Computed values

1. Al2 B2 Co3 [Cmmm, orthorhombic], (010) facet: r²SCAN+rVV10 surface energy 2.2 J/m²
2. N1 Zr3 [R-3c, rhombohedral], (11-23) facet: r2SCAN surface energy 1.8 J/m²